DFT results

transition-state theory with Eckart tunneling on PBE0-D3(BJ)//ωB97X-D3(BJ) run on gas-phase reaction Ru(cyclo[CHCHCHCHN])(EtCp) + SiF(OSiH3)3 → Ru(cyclo[CHCHCHCHN])F + Si(OSiH3)3(cyclo[C(CH2CH3)CHCHCHCH]), second reactant: a molecular model of a fluoride; surface modeled: silica (remark: not checked against measurements; in ωB97M-V at 300 °C it's limited by the products' separation, so only an upper bound) finished: log₁₀ of the second-order rate constant (cm³ molecule⁻¹ s⁻¹) in the infinite-pressure limit at 100 °C = -63.3, log₁₀ of the second-order rate constant (cm³ molecule⁻¹ s⁻¹) in the infinite-pressure limit at 200 °C = -51.7, log₁₀ of the second-order rate constant (cm³ molecule⁻¹ s⁻¹) in the infinite-pressure limit at 300 °C = -44.3, log₁₀ of the second-order rate constant (cm³ molecule⁻¹ s⁻¹) in the infinite-pressure limit at 400 °C = -39.5
ωB97X-D3(BJ) run on protolytic elimination of HF from Nb(NH2)3F2 + NH3 to form Nb(NH2)4F in the gas phase finished: entropy of reaction at 298 K and 1 bar = -3.5 J/(mol K), zero-point energy difference (products minus reactants) = -3.0 kJ mol⁻¹
rev-vdW-DF2//r2SCAN+rVV10 run on H/Ge(110) at a coverage of one H on every top-layer Ge atom, etch step (*Ge)(*GeH)2Ge• + CH3Cl(g) → (*Ge)(*GeH)2GeCl + CH3(g) (the dangling bond taking Cl from CH3Cl), 1.36 nm² cell (remark: not checked against measurements) finished: E_ads of the reactant (negative if bound) = -0.23 eV, reaction energy from separated reactants to separated products = 0.12 eV, ΔE_rxn from isolated reactants to adsorbed products (before desorption) = -0.02 eV, desorption energy E_des of the volatile product = 0.14 eV
DFT-HSE06 run on an O vacancy with added 2 F near the interface of monoclinic HfO2(001) on amorphous SiO2, 2.0 Å into the amorphous SiO2 from interface 1 (remark: one site in one model; not checked against measurements) finished: passivation reaction energy (negative if exothermic) exchanging atoms with F2 molecules (Fermi level at mid-gap of monoclinic HfO2) = -7.62 eV, passivation reaction energy (negative if exothermic) from 2 HF, releasing H2 (Fermi level at mid-gap of monoclinic HfO2) = -1.81 eV
r2SCAN molecular dynamics run on pristine α-Al2O3(0001), one impact of a neutral 50 eV Ar atom, incident along the normal, aimed at a point 0.1 Å from the highest Al atom, on a line that passes 0.10 Å from Al at the top and 1.61 Å from O 0.1 Å below the top, slab at 0 K, depths below the host's highest atom, negative above it (remark: one trajectory, not a mean) finished: projectile depth at 0.8 fs = -3.87 Å, projectile depth at 5 fs = -3.22 Å, projectile depth at 9.2 fs = -2.57 Å, projectile depth at 13.4 fs = -1.92 Å, projectile depth at 18.5 fs = -1.22 Å, projectile depth at 19.4 fs = -1.14 Å
HSE06 on r2SCAN geometries run on amorphous In-Ga-Zn oxide (In:Ga:Zn = 10:1:1), In atom (bonded to 5 O; 2.76 Å from the defect) at interstitial H (charge -1; as H on metal; nearest metals In at 1.8 Å, Zn at 2.2 Å, In at 2.8 Å, In at 3.2 Å and In at 3.2 Å) (remark: such values missed their lab check, which had only other elements; a learned potential made the glass; usually not the lowest form at this charge; includes a lasting rearrangement of the glass; the sign means little, as η is near 1) finished: ¹¹⁵In quadrupolar coupling constant C_Q = 296 MHz
RPBE ΔSCF on r2SCAN+rVV10 geometries run on clean Pd(111) surface, O atom (in CO; bonded to C) of reacted Mo(CO)6 (split into C5MoO5 (on Pd) and CO (on Pd)), coverage 0.95 per nm² (remark: its lab check passed, but had no case like this; other products may be lower) finished: O 1s binding energy (referenced to the Fermi level, calibrated to one measured line) = 530.76 eV
HSE06-D3(BJ)//r2SCAN+rVV10 run on α-cristobalite SiO2(101) at a single-silanol coverage of 4.9 groups/nm², etch step (*O)3Si(NH2) + HF(g) + H2O(g) → (*O)3SiF + H2O(g) + NH3(g) (HF replacing NH2, with H2O as the proton's relay), 1.63 nm² cell (remark: r2SCAN+rVV10 missed its lab check on barriers; a higher saddle may lie on the way; a proton is already shared or passed in the adsorbed state; other bonds change too) finished: reaction barrier measured from the adsorbed initial state = 0.87 eV
PBEsol on r2SCAN+rVV10 geometries run on rutile TiO2 with 1 Zn for Ti and 2 interstitial H in 16 formula units, lowest arrangement found, stress-free, space group P-1, the ideal rutile cell's axes a ≤ b (remark: this method missed its lab check; the rutile cell can't hold a distortion that may lower it) finished: high-frequency dielectric constant along a = 6.77, clamped-ion permittivity along the b axis = 6.84, high-frequency dielectric constant along c = 8.07
r2SCAN+rVV10//rev-vdW-DF2 run on Co(CH2CHCH2)(CO)3* → Co(CH2CHCH2)(CO)2* + CO* on CH2CHCH2-precovered (2.6 nm⁻²) Co/Si-terminated CoSi(100), 1.56 nm² cell (remark: the same calculation in rev-vdW-DF2 missed its lab check on clean surfaces' barriers; the barrier may be too high, as the path starts above the reactants' lowest state; the slab's lower magnetic state isn't used; the clean surface's value is doubtful) finished: ΔE_TS relative to the clean surface (gas-phase reference for both) = 1.04 eV
RPBE//r2SCAN+rVV10 run on amorphous HfF4, reaction Hf(OCH3)3* + F* + Si(CH3)3(OCH3)(g) → Hf(OCH3)4* + SiF(CH3)3(g) at a top Hf atom (originally bonded to 6 F), 1.39 nm² cell (remark: not checked against measurements; a state may be metastable; one site of one small amorphous model) finished: ΔE of ligand uptake = 0.44 eV
HSE06 on r2SCAN geometries run on In-Zn-O in the amorphous phase (In:Zn at. ratio 1:2), O atom (bonded to 2 In and 2 Zn; 3.88 Å from the defect) at interstitial H (charge -1; as H on metal; nearest metals Zn at 1.6 Å, In at 2.2 Å, Zn at 2.4 Å, Zn at 3.1 Å and In at 3.3 Å) (remark: such values missed their lab check; a learned potential made the glass; usually not the lowest form at this charge) finished: nuclear quadrupole coupling constant C_Q of ¹⁷O = -1.31 MHz
DFT-HSE06 run on monoclinic zirconium dioxide, vacancy–Sc defect pair (VO–ScZr), charge +2, spin 1/2, on the O site with 3 Zr at a mean 2.09 Å, about C1 symmetry, nucleus: Zr with 7 O at 2.04 to 2.28 Å, 4.66 Å from the atom with the most spin (remark: the isotropic part is numerically unsure by about 3 MHz; the isotropic part lacks core polarization) finished: smallest-magnitude principal value of the ⁹¹Zr hyperfine tensor = -2.01 MHz, ⁹¹Zr principal hyperfine coupling constant of intermediate magnitude = -2.04 MHz, largest-magnitude principal value of the ⁹¹Zr hyperfine tensor = -5.58 MHz
DFT-r2SCAN run on alpha-calcium fluoride, H–Na defect pair (H_{i}–Na_{Ca}), charge 0, atom: Na with 1 H at 2.18 Å and 8 F at 2.20 to 2.55 Å, part of the defect finished: ground-state partial charge on sodium from Bader analysis = 0.90 e
RPBE//r2SCAN+rVV10 run on Si(111):H with one H per top Si, etch step (*Si)GeCl3 + Cl(g) → *Si• + GeCl4(g) (Cl• breaking the last Ge-Si back bond, from the Ge side), 1.15 nm² cell (remark: r2SCAN+rVV10 missed its lab check on barriers; semilocal DFT tends to lower or remove radicals' barriers) finished: reaction barrier with respect to the adsorbed reactant = 0.28 eV
harmonic transition-state theory on r2SCAN+rVV10//rev-vdW-DF2 run on reaction Zr(CH3)2(Cp)* → Zr(CH3)(Cp)* + CH3* on Al-terminated D023-ZrAl3(110) (remark: the same calculation in rev-vdW-DF2 missed its lab check on barriers) finished: log10 of the forward rate coefficient in s⁻¹ at 200 °C = 9.6, log10 of the forward rate coefficient in s⁻¹ at 300 °C = 10.2, log10 of the forward rate coefficient in s⁻¹ at 400 °C = 10.6, common logarithm of the rate constant of the back reaction in s⁻¹ per site, at 300 °C and unit coverages = 6.4